Computed values

With HISS+SOC, we obtain for the (001) surface of Ba2PN3 [P-1] (12.5 Å film) an electron affinity (EA) of 0.88 eV.
With HSEsol, we obtain for the (100) surface plane of In3 Ni1 [P42/mnm] (6.8 Å slab) a density of states N(E) averaged over approximately EF ± 0.2 eV of 0.540 states/eV per atom.
With r²SCAN, we obtain for Co2 Ga1 V1 [Fm-3m] a density of states N(E) averaged over approximately EF ± 0.4 eV of 0.359 states/eV per atom, a spin polarization P close to the Fermi level of 76.46 % and a largest single-site spin moment (m_max) of 1.110 μB.
With PBEsol, we obtain for Hf on the Ti site in Si3 Ti1 W1 Zr3 [P-6c2] (1 of 4 replaced) a substitutional energy of 0.34 eV.